Computed values

According to rev-vdW-DF2, BiSb₃O₆ in P1 has an energy above competing phases of 26 meV/atom.
At the HSE level, Nb₃Pb₂CsO₁₀ in P4/mmm shows an electronic permittivity of 4.73, a lowest optical vibration at Γ of -127 cm⁻¹ and a highest vibration at Γ, with the longitudinal shift of 971 cm⁻¹.
According to PBEsol, harmonic, CoLi₂F₄ in C2/m has a lowest optical phonon at Γ (negative if imaginary) by PBEsol of 114 cm⁻¹, a highest phonon at Γ without the LO shift by PBEsol of 524 cm⁻¹, a lowest phonon among the waves that double the cell (negative if imaginary) by PBEsol of 44 cm⁻¹, a most imaginary phonon (negative, or 0 if there is none) by PBEsol of 0 cm⁻¹, a top of the phonon spectrum by PBEsol of 616 cm⁻¹ and a mean phonon frequency by PBEsol of 292 cm⁻¹.
At the r²SCAN level, Li₄H₃ in P3̄m1 shows a width of the clear window above the lowest plasmon of 2.58 eV, a width of the hyperbolic range of photon energy of 1.71 eV, a chroma C* of 49, a lightness L* of 47, a redness a* of 45 and a yellowness b* of 21.
According to PBE, from the Fermi surface, ThPdAg in I4/mmm has a mean plasma frequency of 3.50 eV.
According to r²SCAN, LiAlO2 in P3m1 has a net magnetic moment of 0.0 μB/atom.
According to r2SCAN+rVV10, CaNbVO6 in Cm has a lowest optical vibration of -83 cm⁻¹ and a highest vibration at Γ, with the longitudinal shift of 952 cm⁻¹.
According to r2SCAN+rVV10, Ag₂LiCs₃Te₃ in Cmcm (remark: without LO-TO splitting) has a highest zone-center phonon frequency of 339 cm-1.
According to r2SCAN, for the best-conducting or the mean polarisation, Ba₂LiGe₃ in P6/mmm has an energy of the lowest plasmon for the best-conducting or the mean polarisation of 10.86 eV.
According to r2SCAN, for the best-conducting or the mean polarisation, Al₄CuPd in P4/mmm has an energy of the lowest plasmon for the best-conducting or the mean polarisation of 16.43 eV.
According to a constant relaxation time in r2SCAN with spin-orbit coupling, TiTlLi₃Se₄ in R3m (temperature: 600, doping: 21) has a Seebeck coefficient with 10²¹ electrons per cm³ at 600 K from the bands alone of -170 μV/K and a Seebeck coefficient with 10²¹ holes per cm³ at 600 K from the bands alone of 211 μV/K.
At the r2SCAN with independent particles and HSE06's gap, at long wavelengths level, Ba₂SrNbO₆H in P1 (gap: HSE06, wavelength: 1064, thickness: 500) shows a long-wave refractive index by independent particles of 1.94 and a long-wave birefringence by independent particles of 0.063.